First-principles data

Si2H6* dissociating to SiH3SiH2* + H* on Ru(10-15) at 2.4 Me-amd/nm², 1.69 nm² cell, Me-amd: N,N'-dimethylacetamidinate by harmonic transition-state theory on optB88-vdW//rev-vdW-DF2 (remark: the same calculation in rev-vdW-DF2 missed its lab check on clean surfaces' barriers; an adsorbate has partly split; an adsorbed state may be short-lived) => 300 °C reverse rate constant per site at unit coverages, log10(k/s⁻¹) 8.2
aqueous cleavage of the Ge-H bond of GeH2(GeH3)-H (a cluster model of germanium) by F⁻ with NH4⁺, direct mechanism with no adduct intermediate, 3 additional explicit waters, preformed etchant complex at 1 mol/L by r²SCAN-D4/SMD//B3LYP-D4 (remark: this method missed its lab check; ωB97M-V's barriers for Ge and SiGe are far above those from measured etch rates) => activation free energy at 25 °C (largest rise from the reactants or any earlier minimum) 132.2 kJ mol⁻¹, log10 of the pseudo-first-order Eyring rate constant per bond in s⁻¹ at 25 °C and 1 mol/L preassociated etchant -10.4
cubic BAs (F-43m), K on B's site by r2SCAN meta-GGA => Q_Bader(K), q = 0 0.58 e, Q_Bader(K), q = -1 0.59 e, Q_Bader(K), q = -2 0.60 e
reaction Mo(CH2CHCH2)Cp(CO)2* + O* → Mo(CH2CHCH2)Cp(CO)* + CO2* on Mo(111) by harmonic transition-state theory on RPBE//rev-vdW-DF2 (remark: an adsorbate's ring lies on the surface, and has nearly left its metal; the barrier may be far too high, as the path may not begin at the reactant's lowest pose; only an estimate, as no saddle converged) => 300 °C reverse rate constant per site at unit coverages, log10(k/s⁻¹) -0.5
wurtzite AlN (P63mc), Be on Al's site next to a vacancy of N, net spin 0 μB at charge 0 and 1 μB at charge -1 by HSE06 + one-dimensional multiphonon theory (remark: such values missed their lab check badly, and real capture can be far faster) => σn(T = 300 K) for direct multiphonon capture of an electron at a defect of charge 0 4.5e-16 cm², σn(T = 150 K) for direct multiphonon capture of an electron at a defect of charge 0 6.5e-16 cm², σn(T = 450 K) for direct multiphonon capture of an electron at a defect of charge 0 3.6e-16 cm², Cn (300 K, direct multiphonon capture, defect charge q = 0 before capture) 9.6e-09 cm³/s, Ea of the electron capture cross section around 300 K, defect initially in charge state 0 -0.01 eV
F⁻-mediated splitting of SiF3-NHBH2 (SiBN model cluster) at its Si–N bond under aqueous conditions, explicit solvation by 3 further H2O, 1 mol dm⁻³ etchant, by an associative mechanism by B3LYP-D4/C-PCM (remark: this method missed its lab check; ωB97M-V's Si-N barriers are far below those from measured etch rates) => Gibbs free energy increase at 25 °C between the two points that define the ωB97M-V barrier 68.7 kJ mol⁻¹
fluorinated m-HfO2(001) with 7.6 bridging F/nm², surface O atom (bonded to H and 2 Hf; 0.2 Å below the adsorbate-free surface's top heavy atom) beside reacted HCl (split into Cl (on Hf) and H (on O)), surface concentration Γ = 0.95 nm⁻² by r²SCAN ΔSCF on r²SCAN+rVV10 geometries (remark: its lab check passed, but had no case like this; one of several forms of this termination; the surface is metastable, as it has a lower form; other products may be lower) => EB(O 1s) (adsorbate-free surface E_vac = 0, calibrated to one experimental line) 537.93 eV, O 1s binding energy shift relative to the substrate peak 1.49 eV, initial-state contribution to the O 1s core-level shift relative to the substrate peak 0.41 eV, O 1s core-level shift from the substrate line (final-state part only) 1.08 eV
gallium zinc oxide (amorphous, 1 Ga per 1 Zn), Zn atom (bonded to 4 O; 3.03 Å from the defect) at interstitial H (charge -1; as a hydroxyl; nearest metals Zn at 2.4 Å, Zn at 2.5 Å, Ga at 2.6 Å, Ga at 2.8 Å and Zn at 3.0 Å) by r2SCAN meta-GGA (remark: not checked against measurements; a learned potential made the glass; metals trap two of the electrons; includes a lasting rearrangement of the glass; without the cell's charged background, about 0.2 eV higher per unit of positive charge; with the core hole its sign may differ) => Zn 1s binding energy shift in the initial-state approximation, relative to the Zn mean in the pristine film -0.13 eV, defect-induced initial-state shift in the Zn 1s binding energy of the same atom -0.04 eV